DFT results

* GdGa3B3 in R3m, no. 160: PBEsol mean atomic volume 17 Å³ per atom
* MnCoPd3Ni3 in P-4m2: PBEsol mean atomic volume 12 Å³ per atom